Calculated properties

Within r²SCAN, In-doped ZnO (P63mc, 2.08% of Zn sites substituted, 8.8×10²⁰ cm⁻³) (periodic charge-neutral doping, pristine r2SCAN lattice constants, SOC not included) (remark: not checked against measurements) is found to have a band velocity at the Fermi surface normalized to the undoped band's (corrected for the dopant array's band folding) of 0.98, a spectral weight of the unfolded band at the Fermi surface of 93 %, an indium admixture in the band at the Fermi energy of 6.7 % and a host band weight on the substitution site before doping (at the Fermi surface) of 0.9 %.
InAs (F-43m) with Zn on 1.56% of the In sites (2.8×10²⁰ cm⁻³) (periodic array of neutral dopants, at the undoped r2SCAN+rVV10 lattice, no spin-orbit coupling) was studied in LAK on r2SCAN geometries (remark: not checked against measurements), where its band velocity at the Fermi surface normalized to the undoped band's (corrected for the dopant array's band folding) equals 0.98, its spectral weight of the unfolded band at the Fermi surface equals 98 %, its zinc admixture in the band at the Fermi energy equals 1.0 % and its host band weight on the substitution site before doping (at the Fermi surface) equals 0.4 %.
Within r²SCAN, Si3Ge (P-4m2) doped with bismuth to 7.5×10²⁰ cm⁻³ (2.08% of the silicon sites) (ordered alloy, periodic array of neutral dopants, site beside 2 Si and 2 Ge, at the undoped r2SCAN lattice, site symmetry mm2, no spin-orbit coupling) (remark: not checked against measurements; another form is close in energy, and other methods may prefer it) is found to have a band velocity at the Fermi surface normalized to the undoped band's (corrected for the dopant array's band folding) of 0.99, a spectral weight of the unfolded band at the Fermi surface of 87 %, a bismuth admixture in the band at the Fermi energy of 6.7 % and a host band weight on the substitution site before doping (at the Fermi surface) of 1.5 %.
Within TASK on r2SCAN geometries, heavily doped Si (Fd-3m) with B substituting for 0.463% of the host atoms (2.3×10²⁰ cm⁻³) (periodic charge-neutral doping, pristine r2SCAN lattice constants, SOC not included) (remark: not checked against measurements) is found to have a band velocity at the Fermi surface normalized to the undoped band's (corrected for the dopant array's band folding) of 0.99, a spectral weight of the unfolded band at the Fermi surface of 99 %, a boron admixture in the band at the Fermi energy of 0.9 % and a host band weight on the substitution site before doping (at the Fermi surface) of 0.5 %.